Computed values

ordered In0.25Al0.75Sb0.5As0.5 (#160) by PET-OMAD-S (machine-learned potential) (remark: without LO-TO splitting) -> highest optical phonon frequency at Γ 353 cm⁻¹
Al8Pt3Cu (#221) by EAM (force field) (remark: without LO-TO splitting) -> highest optical phonon frequency at Γ 308 cm⁻¹
TiC (#187), cell parameters taken from TiN by HSE06 (remark: without LO-TO splitting) -> highest optical phonon frequency at Γ 289 cm⁻¹
Na2LiGaI4 (I4/mmm) by PET-OMat-S (machine-learned potential) (remark: without LO-TO splitting) -> highest optical phonon frequency at Γ 192 cm⁻¹